Simulation summary

Task: estimate the r2SCAN meta-GGA result for Cr3Ru on amorphous HfO2 (remark: a learned potential made the glass).
Answer: workfunction of the detached gate metal 4.162 eV and W_sep (unrelaxed) 2.801 J m⁻²

Task: estimate the r2SCAN+rVV10 with HSE06 band edges result for P21/c Bi2O3(010) on P42/mnm SnO2(101).
Answer: valence band offset ΔE_v (positive if lower in SnO2) 1.71 eV

Q: What does r2SCAN with HSE06 band edges give for Pd2Ga on AlSb(001) (remark: this method failed its lab check)?
A: The Schottky barrier to the conduction band is 0.95 eV and the Schottky barrier to the valence band is 0.62 eV.

Q: What does a dielectric-dependent hybrid + spin-orbit coupling give for a K0.5Ag0.5Ta0.75Nb0.25O3/PbTiO3 heterostructure, pseudomorphic on SrTiO3(001) (remark: this method failed a lab check: barrier for electrons)?
A: The conduction band offset ΔE_c (positive if lower in K0.5Ag0.5Ta0.75Nb0.25O3) is 0.023 eV.

Task: estimate the r2SCAN+rVV10 result for Sr(001) on Y-ended YB2(0001) (aluminium diboride structure).
Answer: work of separation W_sep 1.07 J m⁻², effective work of adhesion min(W_sep, 2γ_metal) 0.84 J m⁻², contact angle 0 degrees and equilibrium interface separation d_eq 3.49 Å

Task: estimate the HSE06 + spin-orbit coupling result for an InAlP (In fraction 0.1875)/AlGaAs (Al fraction 0.875) heterostructure, pseudomorphic on GaAs(001).
Answer: conduction band offset ΔE_c (positive if lower in In0.1875Al0.8125P) 0.310 eV, valence band offset ΔE_v (positive if lower in Al0.875Ga0.125As) -0.384 eV, theoretical bandgap of In0.1875Al0.8125P 2.039 eV and theoretical bandgap of Al0.875Ga0.125As 1.965 eV

Q: What does r2SCAN+rVV10 give for a bcc W(100)/TiSb2(101) stack?
A: The work of separation W_sep is 3.91 J m⁻², the shortest distance across the interface is 2.65 Å and the CPD is 0.14 eV.

Q: What does r2SCAN+rVV10 give for a Mo(110)/ZnSnSb2(110) stack?
A: The shortest distance across the interface is 2.65 Å and the dipole potential step across the interface is 0.27 eV.

Q: What does r2SCAN+rVV10 give for FeB-structured ZrSi(210) with a Ga(010) overlayer?
A: The work of separation W_sep is 1.94 J m⁻², the effective work of adhesion min(W_sep, 2γ_metal) is 1.94 J m⁻² and the equilibrium interface separation d_eq is 1.88 Å.

Task: estimate the r2SCAN with HSE06 band edges result for a LaRh3/CdS(0001) Schottky contact (remark: this method failed its lab check).
Answer: Schottky barrier to the conduction band -0.42 eV and Schottky barrier to the valence band 2.59 eV

Q: What does r2SCAN meta-GGA give for a HfPd3/6H-SiC(000-1) Schottky contact?
A: The energy per unit interface area is 1.54 J m⁻².

Q: What does r2SCAN with HSE06 band edges give for TaGe2 on InGaAs2(001) (remark: this method failed a lab check: a barrier's change between two contacts on one III–V crystal; this method failed a lab check: a barrier's change between two nitrides or other such compounds on Si or Ge)?
A: The Schottky barrier to the conduction band is -0.02 eV and the Schottky barrier to the valence band is 0.54 eV.

Q: What does dielectric-dependent PBE0 give for the a-Ga0.9Si0.1O1.55/4H-SiC interface (remark: a learned potential made the glass)?
A: The theoretical insulator band gap is 5.165 eV.

Task: estimate the r2SCAN+rVV10 result for ZrO2(001) (tetragonal zirconia type) with a Cr(110) overlayer (remark: this method failed a lab check: a work of adhesion's change between two substrates).
Answer: work of separation W_sep 2.18 J m⁻², effective work of adhesion min(W_sep, 2γ_metal) 2.18 J m⁻² and contact angle 108 degrees

Q: What does r2SCAN+rVV10 give for I41/amd YSi2(001) on P42/mnm RuO2(110)?
A: The work of separation W_sep is 3.45 J m⁻², the shortest distance across the interface is 1.68 Å and the CPD is -0.95 eV.

Task: estimate the r2SCAN+rVV10 with HSE06 band edges result for scheelite-structured SrMoO4(001) with a Pt3Sn(111) overlayer.
Answer: Schottky barrier to the conduction band 1.27 eV

Task: estimate the r2SCAN+rVV10 with HSE06 band edges result for a Tc(10-11)/cubic ZnS(110) stack (remark: this method failed a lab check: a barrier's change between two metals on one substrate).
Answer: Schottky barrier to the conduction band 0.80 eV and Schottky barrier to the valence band 2.61 eV

Task: estimate the r2SCAN+rVV10 result for monolayer WS2 on Y(10-10).
Answer: W_ad (unrelaxed) 1.871 J m⁻², interfacial separation d_int 2.005 Å, contact work function 3.493 eV and sheet-induced vacuum level shift 1.008 eV

Q: What does r2SCAN+rVV10 give for Mn5Si3-structured Ti5Si3(10−10) with a K(110) overlayer?
A: The work of separation W_sep is 1.09 J m⁻², the effective work of adhesion min(W_sep, 2γ_metal) is 0.26 J m⁻², the contact angle is 0 degrees and the equilibrium interface separation d_eq is 2.52 Å.

Q: What does r2SCAN+rVV10 give for a TiS2(0001)/InSe(0001) (P6_3/mmc) stack?
A: The work of separation W_sep is 0.24 J m⁻², the shortest distance across the interface is 3.43 Å and the dipole potential step across the interface is 0.36 eV.

Task: estimate the r2SCAN+rVV10 result for I4/mcm Mo5Si3(100) on Fm-3m NbN(100).
Answer: work of separation W_sep 2.97 J m⁻², shortest distance across the interface 2.15 Å and CPD 1.15 eV

Q: What does HSE06 + spin-orbit coupling give for Ge/Si0.46875Ge0.40625Sn0.125 on Ge(110)?
A: The conduction band offset ΔE_c (positive if lower in Ge) is -0.122 eV, the valence band offset ΔE_v (positive if lower in Si0.46875Ge0.40625Sn0.125) is 0.194 eV, the theoretical bandgap of Ge is 0.716 eV and the theoretical bandgap of Si0.46875Ge0.40625Sn0.125 is 0.789 eV.

Task: estimate the r2SCAN+rVV10 result for a Co2B(101)/HfC(100) stack.
Answer: work of separation W_sep 3.66 J m⁻², shortest distance across the interface 1.90 Å and CPD 0.33 eV

Task: estimate the HSE06 + spin-orbit coupling result for an In0.8125Ga0.1875As0.375Sb0.625/Al0.3125Ga0.6875As0.1875Sb0.8125 heterostructure, pseudomorphic on InAs(001) (remark: a layer has next to no gap).
Answer: conduction band offset ΔE_c (positive if lower in In0.8125Ga0.1875As0.375Sb0.625) 0.651 eV, valence band offset ΔE_v (positive if lower in Al0.3125Ga0.6875As0.1875Sb0.8125) 0.168 eV, theoretical bandgap of In0.8125Ga0.1875As0.375Sb0.625 0.033 eV and theoretical bandgap of Al0.3125Ga0.6875As0.1875Sb0.8125 0.852 eV